Calculated properties

Crystal & Space group & System & Functional & Remark & Result \\
\hline
hexagonal FeCaOS & P63mc & neutral vacant Ca site, 32-atom cell, from the pure elements & GGA-PBEsol & not the ground state & formation energy 5.11 eV \\
tetragonal LiIrGa2 intermetallic & I4/mmm & neutral Ir on the Li site, under +1.5% of biaxial strain in the (001) plane, 32-atom cell & SCAN & - & density of states within about 0.4 eV of the Fermi level 0.300 states/eV per atom \\